Simulation summary

Task: estimate the r2SCAN+rVV10 result for lutetium-doped HfO2 in the polar Pca2_1 phase, Lu on 6.25% of cation sites with compensating V_O on 1.56% of O sites (single-domain (111) epitaxial film at 0% in-plane biaxial strain, single Hf30Lu2O63 SQS, 1 ∥ long axis, 3 ∥ polarization defined relative to the fluorite phase) (remark: not checked against measurements).
Answer: substrate-clamped piezoelectric constant d33,f in the out-of-plane direction -1.55 pm/V